DFT results

We ran r2SCAN on interstitial F neighboring an O-for-F substitution in cubic CaF2 (q = 0) (remark: such values missed their lab check, which had only other elements; the ground state's spin is unsure) and found that its defect-induced change in the 1s binding energy of one fluorine atom 0.7 Å from the center of the defect (initial-state model, relative to the perfect crystal) is 3.33 eV, its initial-state EB(defective) − EB(pristine) for Ca 2p, averaged over 3 atoms 2.3 Å from the defect center is 0.03 eV, its initial-state EB(defective) − EB(pristine) for F 1s, averaged over 3 atoms 2.5 Å from the defect center is -0.27 eV, its defect-induced change in the 1s binding energy of one fluorine atom 3.1 Å from the center of the defect (initial-state model, relative to the perfect crystal) is -0.01 eV, its initial-state EB(defective) − EB(pristine) for F 1s, averaged over 2 atoms 3.2 Å from the defect center is 0.00 eV and its initial-state EB(defective) − EB(pristine) for F 1s, averaged over 3 atoms 3.3 Å from the defect center is 0.10 eV.